polar orthorhombic (Pca21) HfO₂ with Si on 3.12% of the cation sites and Ce on 3.12% of the cation sites, zero external stress, one special quasi-random Hf₃₀SiCeO₆₄ cell, domain-wall-free switching with interchange of the spacer and polar layers / GGA-PBEsol (remark: not checked against measurements) / energy of the reversed state relative to the start, with the dopants left in place: 1.5 meV per formula unit / spontaneous polarization (half the charge switched along c): 48.3 μC/cm²
aqueous conversion of [HfCl3(H2O)4]⁺ (pentagonal bipyramidal, singlet) to [HfCl3(H2O)5]⁺ (dodecahedral, singlet), water gained or lost referenced to the liquid / ωB97M-V/SMD//B3LYP-D4 with 12 explicit outer waters and a learned potential's vibrations (remark: not checked against measurements; unsure by about 10 kJ/mol) / standard Gibbs energy change at 25 °C: 15.0 kJ/mol
slab of Pca2_1 Hf₀.₅Zr₀.₅O₂(111) in contact on both sides with the (111) surface of short-circuited platinum electrodes, 6 cation planes thick, ordered alloy, fcc Pt strained to fit the film, abrupt single-domain model, polarization counted from cubic fluorite, with Al in place of all the outermost cations and 1/2 O removed for each outermost cation at its top interface, polarized toward the top interface, at the interface that the polarization points away from / r²SCAN+rVV10 (remark: not checked against measurements; an electrode reconstructed) / distance from the film's outermost cations to the electrode's first plane: 3.03 Å / buckling of the electrode's first plane: 0.15 Å / Bader charge of the nearer half of the electrode: 0.54 e/nm² / mean Bader charge of the film's outermost O: -1.20 e / greatest height of the film's O beyond its outermost cations: 1.10 Å
diamond cubic Si in Fd-3m, Sn on Si's site next to Zn on Si's site, net spin 1 μB at charge -1 and 0 μB at charge -2 / r²SCAN (remark: from an extrapolated curve; such barriers missed their lab check, and real ones can be far lower) / classical capture barrier from the configuration-coordinate curves (hole capture at charge -2): 1.11 eV
periodic bulk crystal of InF₃ in R-3c, etch reaction InF3(s) + CF3COOH(g) → InF2(CF3COO)(g) + HF(g) / rev-vdW-DF2//r²SCAN+rVV10 (remark: only r2SCAN+rVV10 has a lab check's verdict) / overall reaction energy per atom removed: 2.47 eV
amorphous In-Ga-Zn oxide (In:Ga:Zn = 2:1:3), In atom (with a share of the trapped electrons; neighbours O at 2.12, 2.18 and 2.23 Å; nearest metal In at 3.05 Å; 3.04 Å from the defect) at an O vacancy holding one H (charge -1; as H on metal; the missing O was bonded to 2 In and 2 Zn; nearest metals Zn at 1.8 Å, Zn at 1.9 Å, In at 2.4 Å, In at 3.1 Å and Zn at 3.5 Å) / r²SCAN ΔSCF (remark: not checked against measurements; a learned potential made the glass; the structure isn't a minimum in HSE06; it may ionize in a larger cell; metals trap two of the electrons, and in HSE06 such forms are almost never as stable as charge +1; without the cell's charged background, about 0.2 eV higher per unit of positive charge) / core-level In 3d binding-energy shift (relative to its element's mean in the defect-free film): -0.42 eV
amorphous Ga-Zn-O with Ga:Zn = 1:5, Zn atom (bonded to 4 O at 1.90 to 2.01 Å), defect-free quenched configuration #4 / r²SCAN with semicore states (remark: such values missed their lab check; a learned potential made the glass; the sign means little, as η is near 1) / quadrupole coupling C_Q of ⁶⁷Zn: -11.5 MHz
reaction Si3H8* → SiH3SiH2* + SiH3* on Ni/Si-terminated NiSi(111) precovered with 1.9 Me-amd per nm², 1.54 nm² cell, Me-amd: N,N'-dimethylacetamidinate / harmonic transition-state theory on RPBE//rev-vdW-DF2 (remark: the layer rearranges into a higher form than its reference, and a lower one may exist; an adsorbed state may be short-lived; it may split as it lands; the search may have missed a lower arrangement of the layer; the barrier may be far too high, as the top wasn't joined to the reactant; no saddle, as the path falls straight to the products; the reactant is unbound in this method, so this means little) / log10 of the forward rate constant in s⁻¹ (200 °C): 2.4 / log10 of the forward rate constant in s⁻¹ (300 °C): 4.0 / log10 of the forward rate constant in s⁻¹ (400 °C): 5.1
CdTe, Re substituting for Cd, total spin moment of 0 μB in the +1 charge state and 1 μB in the 0 charge state, with a metastable structure in the 0 charge state / HISS (remark: a lower electronic state was found; this method missed its lab check) / transition level above valence band (+1/0): 1.38 eV / transition level below conduction band (+1/0): 0.47 eV
the gas-phase reaction [Y(OMe)3]2 → 2 Y(OMe)3 / ωB97M-V//PBE0-D3(BJ) (remark: not checked against measurements) / Gibbs energy of reaction at 500 K and 1 bar: 151 kJ/mol / Gibbs energy of reaction at 700 K and 1 bar: 109 kJ/mol
aqueous conversion of [Ru(C6H18N4)(H2O)2]³⁺ (octahedral, doublet, ligand bound by 4 amine N) to [Ru(C6H19N4)(OH)(H2O)2]³⁺ (octahedral, doublet, ligand bound by 3 amine N, protonated at amine N), balanced by liquid water; ligand, in any protonation state: triethylenetetramine / PBE0-D3(BJ)/SMD//B3LYP-D4 with no outer waters (remark: not checked against measurements) / standard Gibbs energy change at 25 °C: 19.9 kJ/mol
InSb:Sc (F-43m, N_Sc = 4.5×10²⁰ cm⁻³, 3.12% of In sites), neutral dopant repeated periodically, cell clamped at the dopant-free r2SCAN+rVV10 lattice, SO coupling ignored / LAK on r²SCAN geometries (remark: not checked against measurements) / number of free carriers per dopant in the host's bands: 0.00
W in Pm-3n, Pd migration by the vacancy mechanism, on W's site, paired with a vacancy of W / optB86b-vdW on r²SCAN geometries (remark: the same calculation in r2SCAN missed its lab check on differences between solutes) / activation energy of diffusion with equilibrium vacancies: 6.43 eV / activation energy of diffusion at a fixed vacancy concentration: 2.82 eV
the aqueous cleavage of the Si-N bond of Si(OH)2F-NHSiH3 (a cluster model of silicon nitride) by H3PO4 with H3O⁺, 3 further explicit waters, etchant at 1 mol/L, its parts already together, associative path / ωB97M-V/C-PCM//B3LYP-D4 (remark: this method missed its lab check) / Gibbs energy of the reactant complex relative to the separated reactants (25 °C): 22.6 kJ/mol / Gibbs energy of the first transition state relative to the separated reactants (Si-O forms, 25 °C): 27.6 kJ/mol / Gibbs energy of the intermediate relative to the separated reactants (adduct, 25 °C): 7.5 kJ/mol / Gibbs energy of the second transition state relative to the separated reactants (Si-N breaks and 2 H transfers, 25 °C): 29.4 kJ/mol / Gibbs energy of the product complex relative to the separated reactants (25 °C): -40.8 kJ/mol
rhenium-doped R3m InGaZnO₄ with a dopant concentration of 1.4×10²¹ cm⁻³ (11.1% of the zinc sites), Ga/Zn layered crystal (distinct Ga and Zn layers), neutral dopant superlattice, pristine r2SCAN lattice constants, dopant site symmetry 1, without spin-orbit coupling / TASK on r²SCAN geometries (remark: not checked against measurements; another form is close in energy, and other methods may prefer it) / calculated mean energy of the third-lowest majority-spin Re d level in the gap (above the valence band edge): 1.86 eV / calculated bottom of the third-lowest majority-spin Re d level in the gap (above the valence band edge): 1.80 eV / calculated top of the third-lowest majority-spin Re d level in the gap (above the valence band edge): 1.88 eV / filling of the third-lowest majority-spin Re d level in the gap: 100 % / share on Re of the third-lowest majority-spin Re d level in the gap: 55 %
reaction NH* → H* + N* on Al/Cu-terminated η2-CuAl(001) (axes b < c < a) / optB88-vdW//rev-vdW-DF2 (remark: not checked against measurements) / reaction energy (each species adsorbed separately): 0.48 eV
h-BN, complex formed by N on the B site and Mg substituting for B, at the measured lattice, charge +2, spin 1/2, about C1 symmetry, nucleus: B with 3 N at 1.43 to 1.46 Å, 1.43 Å from the atom with the most spin / HSE / quadrupole coupling eQVzz/h of ¹¹B: 3.66 MHz / field-gradient asymmetry η: 0.13 / net spin on the atom (in its Voronoi cell): 0.007 electrons / net s spin on the atom (in its PAW sphere): -0.003 electrons / net p spin on the atom (in its PAW sphere): -0.001 electrons
4H-SiC, complex formed by P substituting for Si and Mg substituting for Si, 4H polytype, charge 0, spin 1/2, on the quasi-cubic site of Si and the quasi-cubic site of Si, about C1 symmetry, nucleus: P with 4 C at 1.74 to 1.84 Å, part of the defect, 3.79 Å from the atom with the most spin / HSE (remark: the isotropic part lacks core polarization) / isotropic ³¹P hyperfine coupling a: -5.28 MHz / axial ³¹P hyperfine coupling b (A∥ = a + 2b): 0.49 MHz
GaP, complex formed by a P monovacancy and Si substituting for Ga, charge -1, spin 1/2, about C1 symmetry, nucleus: Ga with 4 P at 2.35 to 2.37 Å, 4.0 Å from the atom with the most spin / PBEsol on HSE06 geometries (remark: a lower, rearranged state exists; the isotropic part lacks core polarization) / isotropic ⁶⁹Ga hyperfine coupling a: 101 MHz / axial ⁶⁹Ga hyperfine coupling b (A∥ = a + 2b): 5.75 MHz
hydroxylated (1̄11) face of monoclinic-phase HfO₂ bearing 2.3 terminal and 2.3 bridging OH groups per square nanometer, Cl atom (bonded to Ta, and to Hf of the surface; Cl-Ta 2.53 Å, Cl-surface Hf 2.89 Å) of intact adsorbed TaCl5, adsorbate coverage of 0.76 per nm² / HSE06 ΔSCF on r²SCAN+rVV10 geometries (remark: not checked against measurements; a bond of the surface opens) / core-level Cl 2p3/2 binding-energy shift (relative to Cl bonded to Ta in gaseous TaCl5, a mean over 5 such atoms): -2.18 eV
CH₃NC(CH₃)NCH₂ adsorbate on Cu(111) / rev-vdW-DF2 / zero-point energy change on adsorption: 0.03 eV / net Bader charge on the adsorbate: -0.65 e / work function change on adsorption (one adsorbate per 0.9 nm²): -1.19 eV / highest harmonic wavenumber of the adsorbate: 3056 cm-1
anatase TiO₂, Ge substituting for Ti, spin state with total moment 1 μB for defect charge +1 and 0 μB for defect charge 0 / HSE (remark: such energies were too low in their lab check) / vertical emission energy if radiative (electron capture at charge +1): 1.56 eV
reaction CpH* → (Cp)* + H* on Al-terminated D023-ZrAl3(110) / optB88-vdW//rev-vdW-DF2 (remark: the same calculation in rev-vdW-DF2 missed its lab check) / activation barrier from the adsorbed reactant: 0.94 eV / energy of the transition state relative to the gas-phase reactant: -0.31 eV
amorphous Ga₂O₃, Ga atom (with a share of the trapped electrons; neighbours O at 1.82, 1.90 and 2.01 Å; nearest metal Ga at 2.48 Å; 1.53 Å from the defect) at an O vacancy with one H 2.6 Å away (charge -1; as H on metal; the missing O was bonded to 4 Ga; the metals nearest to the vacant site are Ga at 1.5 Å, Ga at 1.8 Å, Ga at 2.3 Å, Ga at 2.3 Å and Ga at 3.3 Å) / r²SCAN (remark: not checked against measurements; a learned potential made the glass; metals trap two of the electrons; without the cell's charged background, about 0.2 eV higher per unit of positive charge; with the core hole its sign may differ) / initial-state Ga 1s binding-energy shift (relative to its element's mean in the defect-free film): -0.44 eV / initial-state Ga 1s binding-energy shift (relative to the same atom without the defect): -0.36 eV
bare CoSi2(111), ending in a Si-Co-Si trilayer, Cl atom (in Cl3Nb; bonded to Nb, and to Si of the surface; one of 2 alike) of reacted NbCl5 (split into Cl3Nb (on Co and Si) and 2 × Cl (on Si)), coverage 0.91 per nm² / r²SCAN ΔSCF on r²SCAN+rVV10 geometries (remark: not checked against measurements; other products may be lower) / core-level Cl 2p3/2 binding-energy shift (relative to Cl bonded to Nb in gaseous NbCl5, a mean over 5 such atoms, after adding the adsorbate-free surface's work function): -2.05 eV / initial-state part of the Cl 2p3/2 shift (relative to Cl bonded to Nb in gaseous NbCl5, a mean over 5 such atoms, after adding the adsorbate-free surface's work function): 0.23 eV / final-state (screening) part of the Cl 2p3/2 shift (relative to Cl bonded to Nb in gaseous NbCl5, a mean over 5 such atoms, after adding the adsorbate-free surface's work function): -2.28 eV
hexagonal TaN in #187, interstitial I diffusion, stable configuration: substitutional I on the N sublattice plus the ejected N atom / RPBE on rescaled r²SCAN geometries (remark: not checked against measurements; the small cell strains the interstitial, raising its energy; the small cell strains the saddle, raising its energy; a lower path may have been missed) / migration barrier for diffusion in three dimensions (without zero-point energy): 6.67 eV / migration barrier for diffusion in three dimensions (with zero-point energy from r2SCAN): 6.66 eV
substrate-free ZrO₂ film 8 cation layers thick, cut parallel to the (110) plane of the cubic Fm-3m crystal, H₂O uptake: 3 per 36 Å² per face / r²SCAN+rVV10 (remark: not checked against measurements; the film left that phase as it relaxed, and what it became depends on the search; some molecules are loosely bound and turn easily; sensitive to the arrangement of H) / mean bond length of OH bound to 3 cations (at the face with the higher vacuum level): 2.27 Å / mean Bader charge of OH bound to 3 cations (at the face with the higher vacuum level): -0.71 e / mean Bader charge of H2O bound to no cations (at the face with the higher vacuum level): 0.01 e
the gas-phase dissociative electron attachment e⁻ + Mn(allyl)2 → Mn(allyl)⁻ + allyl / CCSD(T)//ωB97X-D3(BJ) (remark: not checked against measurements; some of this molecule's thresholds have a large triples correction; a ground state's spin is unsure) / thermochemical threshold energy at 0 K: 1.48 eV
amorphous Si3N4 with 4.3 NH2 and 4.3 NH per nm², F atom (bonded to Cl; accepting an H bond from N; one of 3 alike) of intact adsorbed ClF3, coverage 0.86 per nm² / HSE06 ΔSCF on r²SCAN+rVV10 geometries (remark: not checked against measurements; one small patch, and a learned potential made the glass; the surface is metastable, as it has a lower form; at best metastable, as a reacted form is lower; less sure, as electrons probably drifted into a level that the hole pulls down) / core-level F 1s binding-energy shift (relative to F bonded to Cl in gaseous ClF3, a mean over 3 such atoms): -4.87 eV
ZnSe (F-43m) with a substitutional iodine concentration of 1.4×10²¹ cm⁻³ (6.25% of the selenium sublattice), periodic dopants in charge state q = 0, undoped lattice parameters from r2SCAN, w/o SOC / TASK on r²SCAN geometries (remark: the same calculation in HSE06 missed its lab check) / calculated change in the band gap on doping (between the host-like band edges): -0.020 eV
reaction Pt(CH3)3(Cp)* → Pt(CH2)(CH3)2(Cp)* + H* on Si-terminated PtSi(011) (axes b < a < c) precovered with 3.8 CH3 per nm², supercell area of 1.58 nm² / RPBE//rev-vdW-DF2 / energy of the transition state relative to the gas-phase reactant: 1.98 eV
amorphous In-Ga-Zn oxide (In:Ga:Zn = 1:2:1), O atom (bonded to 3 Ga; 3.66 Å from the defect) at an O vacancy holding one H (charge -1; as H on metal; the missing O was bonded to 1 In, 1 Ga and 1 Zn; nearest metals Ga at 1.6 Å, Zn at 1.7 Å, In at 2.5 Å, Zn at 3.2 Å and Ga at 3.2 Å) / HSE06 on r²SCAN geometries (remark: such values missed their lab check; a learned potential made the glass; metals trap two of the electrons, and in HSE06 such forms are almost never as stable as charge +1) / quadrupole coupling C_Q of ¹⁷O: 5.50 MHz